{"formula": "orthorhombic WTa", "sg": "Cmme, no. 67", "case": "(010) facet, film 11.5 angstroms in thickness", "xc": "EAM (force field)", "surface formation energy [J m-2]": 2.24}
{"formula": "tetragonal dinickel boride", "sg": "I4/mcm, no. 140", "case": "P_B, 1-in-8 replacement", "xc": "r²SCAN", "lattice parameter a [Å]": 4.977, "c lattice constant [Å]": 4.265, "average distance from the dopant site to its 10 nearest neighbors [Å]": 2.212, "relative change in volume per atom [%]": 3.239}